monoclinic GdInBr6 (space group #5) was studied in r2SCAN+rVV10, where its mass per unit volume equals 4.74 g cm⁻³, its ΔE vs. competing phases equals 28 meV per atom and its cohesion energy equals 3.51 eV/atom.